{"formula": "Mn2CoZn", "case": "(110) film, about 8 Å thick, with Ge for the outermost Zn", "xc": "DFT-HSE06", "net moment [μB per atom]": 2.3}
{"formula": "CoPd3", "sg": "I4/mmm", "case": "(100) surface, 5.7 Å film", "xc": "DFT-r2SCAN", "net moment [μB per atom]": 0.8}
{"formula": "tetragonal VNbO4(001)", "sg": "No. 88", "case": "5.1 Å thin film", "xc": "WC", "net moment [μB per atom]": 0.3}
{"formula": "Li3SmBi2", "sg": "P-3m1", "case": "(11-20) surface, 7.0 Å film", "xc": "DFT-PBEsol", "net moment [μB per atom]": 0.9}
{"formula": "orthorhombic Mo2NbVSe8", "sg": "No. 25", "xc": "HSE06+D3(BJ)", "net moment [μB per atom]": 0.1}
{"formula": "rhombohedral Ca6CoNiMn2O12", "sg": "No. 155", "xc": "mBJ", "remark": "not the ground state", "net moment [μB per atom]": 0.5}
{"formula": "tetragonal SrMnGe(100)", "sg": "No. 129", "case": "4.0 Å thin film", "xc": "DFT-PBEsol", "net moment [μB per atom]": 0.9}
{"formula": "rhombohedral CoNi3(11-20)", "sg": "No. 166", "case": "6.1 Å thin film", "xc": "DFT-HSE06", "net moment [μB per atom]": 1.1}
{"formula": "monoclinic PbMn2Br6", "sg": "No. 12", "case": "2D form, 2 monolayers", "xc": "PBEsol+U+SOC", "net moment [μB per atom]": 1.1}
{"formula": "FePt8", "case": "(100)-oriented film, slab thickness ca. 8 Å, Miller indices {110} in the underlying cubic lattice, Ag substitution at the outermost Pt positions", "xc": "SCAN+rVV10", "net moment [μB per atom]": 0.5}
{"formula": "tetragonal Ba2SrMnS4O2", "sg": "No. 139", "xc": "DFT-PBEsol", "net moment [μB per atom]": 0.1}
{"formula": "tetragonal Sr2MnTeO6(100)", "sg": "No. 87", "case": "5.6 Å thin film", "xc": "DFT-HSE06", "remark": "not the ground state", "net moment [μB per atom]": 0.3}
{"formula": "tetragonal BaMnPF", "sg": "No. 129", "xc": "mBEEF", "net moment [μB per atom]": 1.2}
{"formula": "rock-salt neodymium(III) nitride(110)", "case": "8.8 Å thin film", "xc": "DFT (LDA)", "net moment [μB per atom]": 1.5}
{"formula": "tetragonal TiVZn4(110)", "sg": "No. 123", "case": "9.6 Å thin film", "xc": "WC", "remark": "doubtful", "net moment [μB per atom]": 0.2}
{"formula": "cubic NbFeIrAl(110)", "sg": "No. 216", "case": "4.3 Å thin film", "xc": "HISS", "net moment [μB per atom]": 0.3}
{"formula": "TiAg2Al", "sg": "P4/mmm", "case": "(110) surface, 8.4 Å film", "xc": "DFT-HSE06", "net moment [μB per atom]": 0.4}
{"formula": "monoclinic FeCo8", "sg": "No. 12", "xc": "DFT-r2SCAN", "net moment [μB per atom]": 1.9}
{"formula": "RbCoBiCl6", "sg": "P312", "case": "(11-20) surface, 6.7 Å film", "xc": "DFT (LDA)", "net moment [μB per atom]": 0.3}
{"formula": "rhombohedral Pt2PdNi4(11-20)", "sg": "No. 160", "case": "5.3 Å thin film", "xc": "r2SCAN+rVV10", "net moment [μB per atom]": 0.7}
{"formula": "tetragonal FePd2Au(110)", "sg": "No. 123", "case": "7.8 Å thin film", "xc": "DFT-HSE06", "remark": "doubtful: the run may have ended in a false, metastable or unconverged electronic or spin state", "net moment [μB per atom]": 1.0}
{"formula": "rhombohedral BaNi2P2O8", "sg": "No. 148", "xc": "DFT-PBEsol", "net moment [μB per atom]": 0.3}
{"formula": "hexagonal Fe2Co(11-20)", "sg": "No. 187", "case": "3.6 Å thin film", "xc": "DFT-PBEsol", "remark": "doubtful: the cells may differ in a second way, such as a distortion that only some of them made, so their differences needn't come from the stated change", "net moment [μB per atom]": 2.4}
{"formula": "tetragonal RhPtNi2", "sg": "No. 99", "xc": "vdW-DF2", "net moment [μB per atom]": 0.4}